Calculated properties

Q: What does PET-OMat-S (machine-learned potential) give for a neutral bismuth vacancy defect (Vac_Bi) in Ba4BiOTe (P21/m) (28-atom supercell, referenced to the pure elements)?
A: The E_form is 3.0 eV.

Q: What does BEEF-vdW give for a neutral cobalt-on-iridium antisite (Co_Ir) in Ti4Ir2Co intermetallic (R-3m) (28-atom supercell, referenced to the pure elements) (remark: doubtful: it includes the strain energy of another functional's geometry)?
A: The E_form is 1.2 eV.

Q: What does r2SCAN+D3(BJ)-ATM give for a neutral Cu interstitial in Hf2TiTe6 (R-3) (36-atom cell, from the pure elements)?
A: The E_form is 0.6 eV.

Q: What does DFT-r2SCAN give for a neutral gallium vacancy defect (Vac_Ga) (site 1 of 2) in ordered Ga0.5Al0.5P0.125As0.875 (R3) (32-atom supercell, referenced to the pure elements)?
A: The E_form is 3.3 eV.

Task: estimate the r2SCAN-L result for a neutral Nb vacancy in Nb2Pd9Bi (P4/mmm) (24-atom cell, from the pure elements) (remark: doubtful: it includes the strain energy of another functional's geometry).
Answer: E_form 1.0 eV

Task: estimate the DFT-PBEsol result for a neutral Ta interstitial in HfTa3C2 (P63/mmc) (48-atom cell, from the pure elements).
Answer: E_form 6.3 eV

Task: estimate the DFT-PBEsol result for a neutral Ca-on-Cu antisite (5-fold site) in CaCu2P2 (P4/nmm) (30-atom cell, from the pure elements) (remark: doubtful: the cell, or its vacuum, may be too small for this result).
Answer: E_form 1.1 eV

Q: What does DFT-PBEsol give for a neutral aluminum vacancy defect (Vac_Al) (next to 12 Al, 1 Ru and 1 Y) in YRuAl11 intermetallic (P-1) (26-atom supercell, referenced to the pure elements)?
A: The E_form is 0.9 eV.

Q: What does PBEsol+D3(BJ) give for a neutral aluminum-on-tellurium antisite (Al_Te) in Al2SnTe (aluminum tin telluride) (I-42d) (32-atom supercell, referenced to the pure elements) (remark: doubtful: it includes the strain energy of another functional's geometry)?
A: The E_form is 3.0 eV.

Q: What does PET-OMat-S (machine-learned potential) give for neutral interstitial magnesium (Mg_i) in Mg2YSnN (magnesium yttrium tin nitride) (P4/mmm) (30-atom supercell, referenced to the pure elements)?
A: The E_form is 2.7 eV.

Q: What does BEEF-vdW give for a neutral Lu vacancy in Lu2GeSiO7 (Cm) (33-atom cell, from the pure elements) (remark: doubtful: it includes the strain energy of another functional's geometry)?
A: The E_form is 14.4 eV.

Task: estimate the r2SCAN+rVV10 result for a neutral O interstitial in CoPt2Ni2 (R3m) (35-atom cell, from the pure elements) (remark: doubtful: it includes the strain energy of another functional's geometry).
Answer: E_form 3.1 eV

Q: What does HSE06+D3(BJ) give for a neutral tellurium vacancy defect (Vac_Te) in Hf3S2SeTe3 (P31m) (27-atom supercell, referenced to the pure elements) (remark: doubtful: it includes the strain energy of another functional's geometry)?
A: The E_form is 3.5 eV.

Task: estimate the r2SCAN+rVV10 result for a neutral cesium vacancy defect (Vac_Cs) (10-fold site) in Cs3PdH5 (cesium palladium hydride) (P4/mbm) (36-atom supercell, referenced to the pure elements) (remark: doubtful: it includes the strain energy of another functional's geometry).
Answer: E_form 3.4 eV

Q: What does DFT-HSE06 give for a neutral Ag vacancy (5-fold site) in Ca2Ag3Ga4Al (P-4m2) (30-atom cell, from the pure elements) (remark: doubtful: it includes the strain energy of another functional's geometry)?
A: The E_form is 0.8 eV.

Q: What does N12 give for a neutral boron interstitial (B_i) in RuCoNiAl intermetallic (I-4m2) (32-atom supercell, referenced to the pure elements) (remark: doubtful: it includes the strain energy of another functional's geometry)?
A: The E_form is -0.7 eV.

Q: What does MACE-MPA-0 (machine-learned potential) give for neutral interstitial tin (Sn_i) in ordered Mg1.5Zn0.5SnO4 (Imm2) (28-atom supercell, referenced to the pure elements)?
A: The E_form is 5.6 eV.

Task: estimate the DFT-PBEsol result for a neutral titanium-on-copper antisite (Ti_Cu) (site 2 of 2) in TiCu6Al6 intermetallic (C2/m) (26-atom supercell, referenced to the pure elements).
Answer: E_form 1.2 eV

Task: estimate the DFT-PBEsol result for a neutral Nb vacancy in TaNb2Si2 (P4/mbm) (30-atom cell, from the pure elements).
Answer: E_form 2.5 eV

Task: estimate the DFT-r2SCAN result for a neutral gallium-on-hafnium antisite (Ga_Hf) in Hf3Zr7Ga3Sb3 (hafnium zirconium gallium antimonide) (P-62m) (32-atom supercell, referenced to the pure elements).
Answer: E_form 1.6 eV

Task: estimate the DFT-HSE06 result for a neutral O vacancy (next to 2 Fe) in Sr3Fe2GaO9 (P-3m1) (45-atom cell, from the pure elements) (remark: doubtful: it includes the strain energy of another functional's geometry).
Answer: E_form -0.9 eV

Task: estimate the r2SCAN+rVV10 result for a neutral S vacancy (site 3 of 3) in W3MoS6Se2 (P-6m2) (36-atom cell, from the pure elements).
Answer: E_form 3.4 eV

Q: What does DFT-r2SCAN give for a neutral Sb vacancy (site 5 of 5) in InGa5AsSb5 (P3m1) (36-atom cell, from the pure elements)?
A: The E_form is 1.7 eV.

Task: estimate the DFT (LDA) result for a neutral tellurium-on-zinc antisite (Te_Zn) in BeZnTe2 (beryllium zinc telluride) (P3m1) (36-atom supercell, referenced to the pure elements) (remark: doubtful: it includes the strain energy of another functional's geometry).
Answer: E_form 2.7 eV